Simulation summary

## amorphous In-Zn mixed oxide with a molar In-to-Zn ratio of 5:1, In atom (bonded to 6 O at 2.09 to 2.41 Å), defect-free, quenched sample 1
HSE06 on r2SCAN geometries results
remark: such values missed their lab check, which had only other elements; a learned potential made the glass; the sign means little, as η is near 1
C_Q(¹¹⁵In): -195 MHz

## amorphous InGaZnO4, In atom (bonded to 6 O at 2.06 to 2.41 Å), defect-free, quenched sample 3
r²SCAN results
remark: such values missed their lab check, which had only other elements; a learned potential made the glass; the sign means little, as η is near 1
C_Q(¹¹⁵In): -286 MHz
quadrupole asymmetry parameter η: 0.90

## amorphous In-Ga-Zn oxide (In:Ga:Zn = 4:1:1), In atom (bonded to 5 O; 3.01 Å from the defect) at interstitial H (charge +1; as a hydroxyl; nearest metals Zn at 2.5 Å, In at 2.6 Å, Ga at 2.6 Å, In at 2.7 Å and In at 3.0 Å)
LAK on r2SCAN geometries results
remark: such values missed their lab check, which had only other elements; a learned potential made the glass
C_Q(¹¹⁵In): -286 MHz

## amorphous In-Ga mixed oxide with a molar In-to-Ga ratio of 3:1, In atom (bonded to 5 O at 2.08 to 2.19 Å), defect-free, quenched sample 1
LAK on r2SCAN geometries results
remark: such values missed their lab check, which had only other elements; a learned potential made the glass
C_Q(¹¹⁵In): -155 MHz

## amorphous oxide with a metal composition of In:Ga:Zn = 5:1:6, In atom (bonded to 5 O and 1 H; to 5 O without the defect; 2.23 Å from the defect) at an O vacancy holding two H (charge 0; as two H on metals; the missing O was bonded to 1 In and 3 Zn; nearest metals Zn at 1.9 Å, Zn at 1.9 Å, In at 2.1 Å, Zn at 2.2 Å and In at 3.6 Å)
HSE06 on r2SCAN geometries results
remark: such values missed their lab check, which had only other elements; a learned potential made the glass
C_Q(¹¹⁵In): 168 MHz

## amorphous oxide with a metal composition of In:Ga:Zn = 3:1:2, In atom (bonded to 6 O; 2.77 Å from the defect) at interstitial H (charge -1; as a hydroxyl; nearest metals In at 2.7 Å, In at 2.8 Å, In at 2.8 Å, Ga at 2.9 Å and Zn at 3.3 Å)
r²SCAN results
remark: such values missed their lab check, which had only other elements; a learned potential made the glass; it may ionize in a larger cell; metals trap two of the electrons, and in HSE06 such forms are almost never as stable as charge +1
C_Q(¹¹⁵In): 159 MHz
quadrupole asymmetry parameter η: 0.32

## amorphous In2O3, In atom (bonded to 6 O; 2.78 Å from the defect) at interstitial H (charge -1; as a hydroxyl; nearest metals In at 2.7 Å, In at 2.7 Å, In at 2.8 Å, In at 3.0 Å and In at 3.1 Å)
HSE06 on r2SCAN geometries results
remark: such values missed their lab check, which had only other elements; a learned potential made the glass; it may ionize in a larger cell; metals trap two of the electrons, and in HSE06 such forms are almost never as stable as charge +1
C_Q(¹¹⁵In): -235 MHz

## amorphous oxide with a metal composition of In:Ga:Zn = 3:1:1, In atom (bonded to 6 O; 3.77 Å from the defect) at an O vacancy (charge +2; the missing O was bonded to 2 In and 2 Zn; nearest metals In at 2.2 Å, In at 2.3 Å, Zn at 2.4 Å, Zn at 2.8 Å and Zn at 3.0 Å)
HSE06 on r2SCAN geometries results
remark: such values missed their lab check, which had only other elements; a learned potential made the glass
C_Q(¹¹⁵In): -258 MHz

## amorphous oxide with a metal composition of In:Ga:Zn = 1:3:2, In atom (bonded to 5 O; 3.58 Å from the defect) at interstitial H (charge -1; as H on metal; nearest metals Zn at 1.7 Å, In at 1.8 Å, Ga at 2.8 Å, In at 3.2 Å and Zn at 3.2 Å)
r²SCAN results
remark: such values missed their lab check, which had only other elements; a learned potential made the glass; the structure isn't a minimum in HSE06; usually not the lowest form at this charge
C_Q(¹¹⁵In): 149 MHz
quadrupole asymmetry parameter η: 0.81

## amorphous oxide with a metal composition of In:Ga:Zn = 4:2:3, In atom (bonded to 6 O; 3.92 Å from the defect) at an O vacancy holding one H (charge +1; as H on metal; the missing O was bonded to 1 In, 1 Ga and 1 Zn; nearest metals Ga at 1.8 Å, In at 2.1 Å, Zn at 2.4 Å, In at 3.2 Å and Zn at 3.3 Å)
LAK on r2SCAN geometries results
remark: such values missed their lab check, which had only other elements; a learned potential made the glass
C_Q(¹¹⁵In): 186 MHz

## amorphous In-Zn mixed oxide with a molar In-to-Zn ratio of 2:1, In atom (bonded to 5 O; 3.77 Å from the defect) at interstitial H (charge +1; as a hydroxyl; nearest metals Zn at 2.4 Å, In at 2.7 Å, In at 2.7 Å, Zn at 2.8 Å and In at 2.9 Å)
LAK on r2SCAN geometries results
remark: such values missed their lab check, which had only other elements; a learned potential made the glass; includes a lasting rearrangement of the glass
C_Q(¹¹⁵In): 230 MHz

## amorphous In-Zn oxide (In:Zn = 1:1), In atom (bonded to 5 O; 3.06 Å from the defect) at an O vacancy holding one H (charge -1; as H on metal; the missing O was bonded to 2 In and 1 Zn; nearest metals In at 1.9 Å, Zn at 2.1 Å, In at 2.2 Å, In at 3.2 Å and Zn at 3.6 Å)
LAK on r2SCAN geometries results
remark: such values missed their lab check, which had only other elements; a learned potential made the glass; the structure isn't a minimum in HSE06; it may ionize in a larger cell; metals trap two of the electrons, and in HSE06 such forms are almost never as stable as charge +1
C_Q(¹¹⁵In): -226 MHz

## amorphous In-Ga-Zn oxide (In:Ga:Zn = 1:1:2), In atom (bonded to 6 O; to 5 O without the defect; 3.84 Å from the defect) at an O vacancy (charge +2; the missing O was bonded to 3 In and 1 Zn; nearest metals In at 2.1 Å, In at 2.2 Å, Zn at 2.4 Å, In at 2.8 Å and Zn at 3.5 Å)
HSE06 on r2SCAN geometries results
remark: such values missed their lab check, which had only other elements; a learned potential made the glass; includes a lasting rearrangement of the glass
C_Q(¹¹⁵In): 164 MHz

## amorphous oxide with a metal composition of In:Ga:Zn = 2:1:1, In atom (bonded to 5 O and 1 H; to 5 O without the defect; 1.96 Å from the defect) at interstitial H (charge -1; as H on metal; nearest metals Zn at 1.7 Å, In at 2.0 Å, Ga at 2.7 Å, In at 3.2 Å and In at 3.3 Å)
r²SCAN results
remark: such values missed their lab check, which had only other elements; a learned potential made the glass; usually not the lowest form at this charge
C_Q(¹¹⁵In): -94 MHz
quadrupole asymmetry parameter η: 0.65

## amorphous oxide with a metal composition of In:Ga:Zn = 2:1:3, In atom (with a share of the trapped electrons; neighbours O at 2.08, 2.09, 2.34 and 2.46 Å; nearest metal Ga at 2.62 Å; 2.65 Å from the defect) at interstitial H (charge -1; as a hydroxyl; nearest metals Zn at 2.4 Å, Zn at 2.5 Å, In at 2.6 Å, In at 2.6 Å and In at 2.7 Å)
r²SCAN results
remark: such values missed their lab check, which had only other elements; a learned potential made the glass; metals trap two of the electrons, and in HSE06 such forms are almost never as stable as charge +1; includes a lasting rearrangement of the glass; the sign means little, as η is near 1
C_Q(¹¹⁵In): 283 MHz
quadrupole asymmetry parameter η: 0.87

## amorphous oxide with a metal composition of In:Ga:Zn = 2:3:1, In atom (bonded to 5 O; to 6 O without the defect; 2.18 Å from the defect) at an O vacancy (charge +2; the missing O was bonded to 1 In and 2 Ga; nearest metals In at 2.2 Å, Ga at 2.2 Å, Ga at 2.3 Å, In at 3.4 Å and Zn at 3.4 Å)
HSE06 on r2SCAN geometries results
remark: such values missed their lab check, which had only other elements; a learned potential made the glass
C_Q(¹¹⁵In): -200 MHz

## amorphous oxide with a metal composition of In:Ga:Zn = 3:2:1, In atom (bonded to 5 O; 2.89 Å from the defect) at an O vacancy (charge 0; the missing O was bonded to 3 In and 1 Ga; nearest metals Ga at 1.4 Å, In at 1.8 Å, In at 2.3 Å, In at 2.9 Å and Ga at 3.7 Å)
r²SCAN results
remark: such values missed their lab check, which had only other elements; a learned potential made the glass; the structure isn't a minimum in HSE06
C_Q(¹¹⁵In): 128 MHz
quadrupole asymmetry parameter η: 0.23

## amorphous In-Ga mixed oxide with a molar In-to-Ga ratio of 1:1, In atom (bonded to 6 O; 3.73 Å from the defect) at an O vacancy holding one H (charge -1; as H on metal; the missing O was bonded to 1 In and 2 Ga; nearest metals Ga at 1.9 Å, Ga at 2.0 Å, In at 2.2 Å, In at 3.1 Å and Ga at 3.2 Å)
r²SCAN results
remark: such values missed their lab check, which had only other elements; a learned potential made the glass; it may ionize in a larger cell; metals trap two of the electrons, and in HSE06 such forms are almost never as stable as charge +1
C_Q(¹¹⁵In): -160 MHz
quadrupole asymmetry parameter η: 0.46

## amorphous In-Ga mixed oxide with a molar In-to-Ga ratio of 2:1, In atom (bonded to 5 O at 2.03 to 2.45 Å), defect-free, quenched sample 1
HSE06 on r2SCAN geometries results
remark: such values missed their lab check, which had only other elements; a learned potential made the glass
C_Q(¹¹⁵In): 193 MHz